According to optB88-vdW//rev-vdW-DF2, HF adsorbed on Ru(0001) precovered with 3.9 CO per nm² (1.02 nm² cell) (remark: the same calculation in rev-vdW-DF2 missed its lab check on clean surfaces; it binds differently on the clean surface) has an adsorption energy relative to that on the clean surface (positive = destabilized) of -0.18 eV. According to optB88-vdW//rev-vdW-DF2, MoO₂Br₂* on B-precovered Mo(110), 23.2 B nm⁻² (supercell area of 1.12 nm²) (remark: the same calculation in rev-vdW-DF2 missed its lab check on clean surfaces; it may split as it lands; it binds differently on the clean surface) has an adsorption energy relative to that on the clean surface (positive = destabilized) of 4.72 eV. According to rev-vdW-DF2, RhCp(CO)2 adsorbed on Rh(111) precovered with 5.1 H per nm² (supercell area of 1.57 nm²) (remark: this method missed its lab check on clean surfaces; it may split as it lands) has an adsorption energy relative to that on the clean surface (positive = destabilized) of 0.05 eV. According to r²SCAN+rVV10//rev-vdW-DF2, NH₂ adsorbed on a (111) iridium surface already carrying 3.1 acetylacetonate groups per square nanometer (1.61 nm² cell, acac: acetylacetonate) (remark: the same calculation in rev-vdW-DF2 missed its lab check on clean surfaces; the layer rearranges into a lower form than its reference; the layer has a lower arrangement that the search missed; the search may have missed a lower arrangement of the layer; the clean surface's cell may differ in width) has an adsorption energy relative to that on the clean surface (positive = destabilized) of 0.75 eV.